First-principles data

| formula | symmetry | method | result |
|---|---|---|---|
| BiSF | P6_3/mmc, #194 | r2SCAN shifted to the HSE06 gap | long-wavelength limit of the optical refractive index n_∞ 2.84; high-frequency dielectric constant ε_∞ 8.05; n at 589 nm 3.20; long-wavelength Δn 0.408; birefringence (λ = 589 nm) 0.583; direct absorption onset at α = 1 μm⁻¹ 2.86 eV |
| FrIn(SO4)2 | C2/m | r2SCAN shifted to the HSE06 gap | long-wavelength limit of the optical refractive index n_∞ 1.59; high-frequency dielectric constant ε_∞ 2.53; n at 589 nm 1.60; long-wavelength Δn 0.020; birefringence (λ = 589 nm) 0.022; Abbe number V_d 71 |